First-principles data

transition-state theory on r2SCAN+rVV10 predicts that tetrakis(dimethylamido)hafnium adsorbed on a full inhibitor layer of butanal (bound by butanal → C4H7O* + ½ H2; 5.6 per nm²), less one molecule per cell, on clean TiN(100) surface (lateral cell area: 1.78 nm²) (remark: not checked against measurements; with estimated vibrations) has an Arrhenius Ea for molecular desorption at 250 °C of 0.72 eV, a log₁₀ of the Arrhenius prefactor for desorption of the intact molecule, in s⁻¹, at 250 °C of 19.1, a log10(k_des/s⁻¹) for molecular desorption at 150 °C of 10.4 and a log10(k_des/s⁻¹) for molecular desorption at 250 °C of 12.1.